{"formula": "Mo(110)-(2×1)-O (θ = 1/2, 3-fold hollow sites)", "case": "surface Mo atom (bonded to O and 10 Mo, and to F of the adsorbate; 1.1 Å below the adsorbate-free surface's top heavy atom) beside intact adsorbed CF2, coverage 0.89 × 10¹⁴ cm⁻²", "xc": "r²SCAN+rVV10", "bond length d(Mo-O) [angstrom]": 2.06, "shortest Mo–Mo bond length [angstrom]": 2.61, "longest Mo–Mo bond [angstrom]": 3.20, "Mo(surface)-F(adsorbate) bond distance [angstrom]": 2.40}